Simulation summary

Crystal; Symmetry; Case; Method; Remark; Result
formation of Al(CH₃CH(CH₂)CH₃)3I* and Cu* from Al(CH₃CH(CH₂)CH₃)3* and CuI* on the Al-terminated (001) facet of θ-phase CuAl₂; -; -; harmonic transition-state theory on r²SCAN+rVV10//rev-vdW-DF2; "the same calculation in rev-vdW-DF2 missed its lab check on barriers; the surface itself rearranges; only an estimate, as no saddle converged; further bonds break past the saddle"; log10 of the backward rate constant in s⁻¹ (300 °C, per site at unit coverages) -1.6
clean Mo(110); -; "reaction Mo(MeCp)(CO)2(NO) → O* + C8H7MoNO2* (Mo(MeCp)(CO)2(NO) = dicarbonyl(methylcyclopentadienyl)(nitrosyl)molybdenum) at a full inhibitor layer of bis(dimethylamino)dimethylsilane (bound by SiMe2(NMe2)2 → SiC6H17N2* + ½ H2; 2.0 per nm²), less one molecule per cell,, 1.54 nm² supercell"; r²SCAN+rVV10; "not checked against measurements; from a constrained structure, not a true saddle"; "transition-state energy (relative to the separated reactants) -7.84 eV; shift of the transition-state energy by the inhibitor (inhibited less uninhibited surface, each at its best site) -1.06 eV"
a-In–Ga–Zn–O with cation ratio In:Ga:Zn = 3:2:1; -; "O atom (bonded to 3 In and 1 Zn; 3.39 Å from the defect) at an O vacancy holding one H (charge +1; as H on metal; the missing O was bonded to 2 In and 2 Ga; nearest metals Ga at 2.1 Å, In at 2.2 Å, In at 2.2 Å, Ga at 2.4 Å and In at 3.5 Å)"; LAK on r²SCAN geometries; "such values missed their lab check; a learned potential made the glass"; quadrupole coupling C_Q of ¹⁷O 3.56 MHz
CH₃NC(CH₃)NCH* → CH₃NC(CH₃)NC* + H* on Ir(111); -; -; rev-vdW-DF2; this method missed its lab check; activation barrier from the adsorbed reactant 0.82 eV
TaN(001)/a-Al₂O₃/TaN(001) stack with 4.8 additional O atoms per nm²; -; IF1; HSE06 hybrid DFT; "one small model of the interface; this method failed its lab check on electron barriers"; hole barrier from the Fermi level to the oxide's VBM 3.91 eV
free pair of neutral tin and tantalum atoms; -; lowest electronic state found, relative to the separated-atom limit; scalar-relativistic MP2; not checked against measurements; "interaction energy (0.45 Å apart) 5566.4 eV; interaction energy (1 Å apart) 275.6 eV"
Cu(NH₂) + Cl⁺ + 2e⁻ channel in the electron ionization of gas-phase CuCl(NH₂); -; -; CCSD(T)//ωB97X-D3(BJ); not checked against measurements; thermochemical threshold energy at 0 K 16.30 eV
diamond cubic elemental silicon; -; point defect Rhᵢ, charge 0, spin 1/2, about C2v symmetry, nucleus: Si with 4 Si at 2.36 Å, 6.05 Å from the atom with the most spin, mean of 4 alike; HSE06 hybrid DFT; "sensitive to the k-mesh; the isotropic part lacks core polarization"; "isotropic ²⁹Si hyperfine coupling a -2.75 MHz; axial ²⁹Si hyperfine coupling b (A∥ = a + 2b) -0.71 MHz"
(100)-cut slab of θ-Al₂O₃ (C2/m) with 6 cationic layers and vacuum on both sides; -; +2% biaxially strained bare slab, indexed to a 11.8 × 2.9 × 5.6 Å cell; LDA on r²SCAN+rVV10 geometries; not checked against measurements; "surface energy (mean of both faces, relative to the equally strained crystal) 1.0 J/m2; energy relative to the bulk α (corundum, R-3c) phase without strain 324.9 meV per cation; energy of the equally strained crystal that it was cut from relative to the bulk α (corundum, R-3c) phase without strain 149.4 meV per cation; magnitude of the difference between its faces' vacuum levels 0.00 eV"
melt-quenched amorphous InGaZnO₄ (quench rate 3 K/ps); -; "O atom (bonded to 1 In, 1 Ga and 2 Zn; 3.60 Å from the defect) at an O vacancy (charge +2; the missing O was bonded to 1 In and 2 Ga; nearest metals Ga at 2.2 Å, In at 2.5 Å, Ga at 2.7 Å, Ga at 3.2 Å and In at 3.7 Å)"; r2SCAN meta-GGA; "such values missed their lab check; a learned potential made the glass; includes a lasting rearrangement of the glass"; "quadrupole coupling C_Q of ¹⁷O -3.04 MHz; field-gradient asymmetry η 0.52"
one Bi atom on free-standing monolayer 1H-MoSe2 with one Se vacancy in the upper face; -; where it lands from above; r²SCAN+rVV10; this method missed its lab check; height above the sheet's mid-plane 2.12 Å
gas-phase dissociative electron attachment e⁻ + InCl2(Me-amd) → InCl2 + Me-amd⁻; -; Me-amd: N,N'-dimethylacetamidinato; PBE0-D3(BJ)//ωB97X-D3(BJ); not checked against measurements; thermochemical threshold energy at 0 K 1.78 eV
wurtzite AlN; P63mc; Si on Al's site, charge +1, no free-carrier scattering, 1e20 defects/cm³, averaged over directions; r²SCAN + T-matrix and Boltzmann transport; "this method missed its lab check on dopants that give free carriers; the defect's scattering is probably a little low"; "lattice thermal conductivity at 200 K 603 W/(m K); lattice thermal conductivity at 400 K 205 W/(m K); lattice thermal conductivity at 600 K 124 W/(m K)"
amorphous indium-gallium oxide (1:2 In:Ga); -; In atom (bonded to 5 O at 2.09 to 2.21 Å), non-defective cell, melt-quench realization 2; HSE06 on r²SCAN geometries; "such values missed their lab check, which had only other elements; a learned potential made the glass"; quadrupole coupling C_Q of ¹¹⁵In 131 MHz
2H-MoS2; P63/mmc; Cl on S's site; r²SCAN+rVV10 with HSE06 band edges; this method missed its lab check; highest stable charge 1 e
Al(N(CH₃)₃)(ads) on Al₃Sc(111) terminated by a mixed Al/Sc layer; -; -; optB88-vdW//rev-vdW-DF2; the same calculation in rev-vdW-DF2 missed its lab check; formation energy (against Al(s), CH4(g), NH3(g) and H2(g)) 1.49 eV